## dissociation of adsorbed Si₃H₈ into adsorbed SiH₃SiH₂SiH₂ and H on the I-covered, Si-terminated TaSi₂(10-12) surface (6.5 I nm⁻²), 1.53 nm² surface supercell
harmonic transition-state theory on RPBE//rev-vdW-DF2 results
remark: the surface itself rearranges; an adsorbed state may be short-lived; the search may have missed a lower arrangement of the layer; the barrier may be far too high, as the top wasn't joined to the reactant; no saddle, as the path falls straight to the products; further bonds break past the saddle
log10(k_rev/s⁻¹) at 300 °C, per site at unit coverages: 4.8

## pristine platinum (111) substrate, Ge atom (in GeH; bonded to H, and to 3 Pt of the surface) of reacted GeH4 (split into GeH (on Pt) and 3 × H (on Pt)), coverage = 0.94/nm2
PBEsol ΔSCF on r²SCAN+rVV10 geometries results
remark: not checked against measurements; a 3p hole stands in for the 3d one; other products may be lower
Ge 3d5/2 BE shift from Ge with 4 bonded H neighbors in GeH₄ vapor (WF of the adsorbate-free surface added): -1.51 eV

## Rh in place of one Nb atom 1.2 Å below the Si-terminated NbSi2(10-12) surface
RPBE on rescaled rev-vdW-DF2 geometries results
remark: the same calculation in rev-vdW-DF2 missed its lab check on pure metals
substitutional energy of Rh at the Nb site (μ_Rh and μ_Nb from the pure solids): -0.09 eV
energy of segregation from the corresponding site 4.1 Å deep to this site (negative if favorable): -0.90 eV

## low quartz (SiO₂), H–S complex (Hᵢ–S(O)), lowest-energy configuration for each charge state
HSE06 results
remark: not checked against measurements
formation energy relative to the unstrained crystal at -1.5% hydrostatic volume strain, charge +1, Fermi energy at the valence band edge: 56 meV
formation energy relative to the unstrained crystal at +1.5% hydrostatic volume strain, charge +1, Fermi energy at the valence band edge: -48 meV
formation enthalpy change of the defect in charge state +1 with -2% equibiaxial strain in the (001) plane, Fermi energy at the valence-band edge: 135 meV
formation enthalpy change of the defect in charge state +1 with +2% equibiaxial strain in the (001) plane, Fermi energy at the valence-band edge: -98 meV
ΔE_form (-1% strain, uniaxial stress ∥ [100], q = +1, E_F at VBM, most stable orientation): 13 meV
ΔE_form (+1% strain, uniaxial stress ∥ [100], q = +1, E_F at VBM, most stable orientation): -42 meV

## alpha-Al₂O₃ (R-3c), Tc at the Al position (Tc(Al)), charge -1, spin 1/2, about C3 symmetry, nucleus: Al with 6 O at 1.87 to 1.98 Å, 2.65 Å from the atom with the most spin
HSE06 results
remark: the isotropic part lacks core polarization
²⁷Al isotropic hyperfine coupling constant: -6.96 MHz
axial part b of the aluminum-27 hyperfine interaction (A∥ = A_iso + 2b): 1.05 MHz

## hydroxylated h-La₂O₃(0001) with 10.0 OH/nm², reaction O-La(C5H5)2* + H2O → O-La(C5H5)(OH)* + CpH (co-reactant's ligand exchange; following O-H* + LaCp3 → O-La(C5H5)2* + CpH; the grafted La is bonded to one O and two OH of the surface), surface cell area 1.20 nm²
ωB97M-V//r²SCAN+rVV10 results
remark: r2SCAN+rVV10 missed its lab check on barriers; the barrier may be largely the molecule's release from another site; the reference surface relaxed to a lower form; the surface rearranged as it relaxed
E_a from the adsorbed state: 1.12 eV
energy of the transition state above the separated reactants: 0.18 eV
activation energy of the reverse reaction starting from the adsorbed products: 0.56 eV
overall kinetic barrier for reaction and desorption (largest cumulative climb between any state and a later one): 1.21 eV

## Ni(CH3CH(CH3)NC(CH3)NC(CH3)CH3)(iPr-amd) adsorbed on Al-terminated Ni2Al3(10-11), iPr-amd: N,N'-diisopropylacetamidinate
rev-vdW-DF2 results
remark: this method missed its lab check; some starts fell apart, so it may be short-lived
ΔE_f [Ni(s), CH₄(g), NH₃(g), H₂(g) reference]: 10.15 eV

## carbon vacancy close to the interface between a SiO₂ overlayer and 4H-SiC(1-100), 1.2 Å inside the 4H-SiC as measured from interface 2, site with 4 bonds to Si
HSE06 results
remark: one site in one model; a metastable level; this method missed its lab check
E(+1/0) − E_V in terms of the 4H-SiC valence band edge: 1.29 eV
energy of the 4H-SiC CBM above the +1/0 transition level: 1.84 eV
E_t − E_v (+1/0), a-SiO₂: 3.79 eV
CTL (+1/0) depth below the a-SiO₂ CBM: 3.69 eV
E(0/-1) − E_V in terms of the 4H-SiC valence band edge: 2.95 eV
energy of the 4H-SiC CBM above the 0/-1 transition level: 0.19 eV

## amorphous In-Ga-Zn oxide (In:Ga:Zn = 3:1:1), O atom (neighbours Ga at 1.88 Å (which has 4 O), In at 2.16 Å (5 O), In at 2.19 Å (3 O), In at 2.40 Å (6 O); 2.51 Å from the defect) at an O vacancy holding two H (charge 0; as two H on metals; the missing O was bonded to 2 In and 1 Ga; nearest metals In at 1.8 Å, Ga at 2.0 Å, In at 2.9 Å, Zn at 3.1 Å and In at 3.3 Å)
LAK on r²SCAN geometries results
remark: such values missed their lab check; a learned potential made the glass; includes a lasting rearrangement of the glass; the sign means little, as η is near 1
nuclear quadrupole coupling constant C_Q of ¹⁷O: 2.19 MHz
quadrupole asymmetry parameter η: 0.77

## T-phase (P4mm) BaTiO₃ (001) layer between two grounded Pt (001) contacts, 17-cation-plane film, TiO₂-ended, fcc Pt epitaxially strained to the film, abrupt interfaces, one polar domain, outermost cation layer at the top interface 100 % Al, positive bound charge at the top interface, planes numbered from the negatively charged bottom interface
r²SCAN+rVV10 results
remark: not checked against measurements
layer-averaged cation Bader charge (cation layer 7): 2.30 e
layer-averaged cation Bader charge (cation layer 8): 1.56 e
layer-averaged cation Bader charge (cation layer 9): 2.30 e
layer-averaged cation Bader charge (cation layer 10): 1.56 e
layer-averaged cation Bader charge (cation layer 11): 2.29 e
layer-averaged cation Bader charge (cation layer 12): 1.56 e

## gaseous RuCl2(CO)4, name: tetracarbonyldichlororuthenium
G0W0@ωB97X-D3(BJ)//ωB97X-D3(BJ) results
remark: not checked against measurements
binding energy of occupied level 13, counted from the highest, with levels of like energy grouped: 17.8 eV
binding energy of occupied level 14, counted from the highest, with levels of like energy grouped: 20.2 eV
binding energy of occupied level 15, counted from the highest, with levels of like energy grouped: 20.5 eV
binding energy of occupied level 16, counted from the highest, with levels of like energy grouped: 23.4 eV
binding energy of occupied level 17, counted from the highest, with levels of like energy grouped: 36.4 eV

## FE Hf₀.₅Zr₀.₅O₂(111) (Pca2_1) between (111)-oriented iridium plates with no voltage across them, 6 cation planes thick, ordered alloy, fcc Ir strained to fit the film, abrupt single-domain model, polarization counted from cubic fluorite, with 1/2 O removed for each outermost cation at its top interface, polarized away from the top interface, at the interface that the polarization points toward
r²SCAN+rVV10 results
remark: not checked against measurements
N_contacts/A for Hf(film)–Ir(electrode): 13.3 per nm²
shortest contact distance between film Hf and electrode Ir atoms: 2.93 Å
average Hf–Ir contact length (Hf in the film, Ir in the electrode): 3.26 Å